Simulation summary

At the r2SCAN level, Ti2Si [P63/mmc] shows a volumetric mass density of 4.580 g/cm3, a mean NN distance of 2.586 Å, a lattice parameter a of 4.422 Å, a c lattice constant of 5.301 Å and a mean bond length between the Si site and its 11 nearest neighbours of 2.747 Å.
At the r2SCAN level, lithium hydride [R3m, No. 160] shows a volumetric mass density of 0.805 g/cm3, a mean NN distance of 1.997 Å, a lattice parameter a of 2.787 Å, a c lattice constant of 14.62 Å and a mean bond length between the Li site and its 6 nearest neighbours of 2.019 Å. Experimentally, LiH (fcc, Fm-3m) has a density of 0.775 g/cm³.
At the r2SCAN level, Co3Ag2Ir [P2/m, No. 10] shows a volumetric mass density of 11.65 g/cm3, a mean NN distance of 2.520 Å, a lattice parameter a of 4.501 Å, a unit-cell parameter b of 2.783 Å, a c lattice constant of 6.720 Å and an angle β between the conventional lattice vectors a and c of 98.02 °.
According to HSE06, MgTl2SiS4 [I-42m] has a volumetric mass density of 4.992 g/cm3, a mean NN distance of 2.439 Å, a lattice parameter a of 7.881 Å, a c lattice constant of 6.313 Å and a mean bond length between the S site and its 2 nearest neighbours of 2.313 Å.
At the PBEsol level, Li3BiSe4 [Cmmm] shows a volumetric mass density of 5.562 g/cm3, a mean NN distance of 2.744 Å, a lattice parameter a of 6.321 Å, a unit-cell parameter b of 11.13 Å, a c lattice constant of 4.630 Å and an average Li-site bond length (first coordination sphere) of 2.757 Å.
According to PBEsol, Cu3In2 [C2/m] (remark: doubtful) has a volumetric mass density of 8.882 g/cm3, a mean NN distance of 2.567 Å, a lattice parameter a of 7.548 Å, a c lattice constant of 5.647 Å and an angle β between the conventional lattice vectors a and c of 120.4 °.
At the r2SCAN level, ZnAgAl [P-6m2, No. 187] shows a volumetric mass density of 6.840 g/cm3, a mean NN distance of 2.657 Å, a lattice parameter a of 4.477 Å, a c lattice constant of 2.801 Å and a mean bond length between the Al site and its 14 nearest neighbours of 2.920 Å.
According to r2SCAN, AlInBaGe2 [P3m1, No. 156] has a volumetric mass density of 5.261 g/cm3, a mean NN distance of 2.807 Å, a lattice parameter a of 4.434 Å, a c lattice constant of 7.866 Å and a mean bond length between the Ba site and its 6 nearest neighbours of 3.349 Å.
At the rVV10 level, Zn3Sn2SeTe4 [R-3m, No. 166] shows a volumetric mass density of 6.267 g/cm3, a mean NN distance of 2.965 Å, a lattice parameter a of 4.246 Å, a c lattice constant of 52.07 Å and a mean bond length between the Zn site and its 3 nearest neighbours of 2.920 Å.
At the PBEsol level, Al3Fe5Mn [Fmm2, No. 42] (remark: doubtful) shows a volumetric mass density of 6.811 g/cm3, a mean NN distance of 2.392 Å, a lattice parameter a of 3.744 Å, a unit-cell parameter b of 11.25 Å, a c lattice constant of 9.615 Å and an avg. distance from Mn to its 8 NNs of 2.446 Å.
According to r2SCAN, La2MgY [Fm-3m, No. 225] has a volumetric mass density of 4.871 g/cm3, a mean NN distance of 3.511 Å, a lattice parameter a of 8.109 Å and a mean bond length between the Y site and its 8 nearest neighbours of 3.511 Å.
At the r2SCAN level, PdNiCaSi2 [I-4m2, No. 119] shows a volumetric mass density of 5.322 g/cm3, a mean NN distance of 2.531 Å, a lattice parameter a of 4.082 Å, a c lattice constant of 9.786 Å and a mean bond length between the Pd site and its 4 nearest neighbours of 2.380 Å.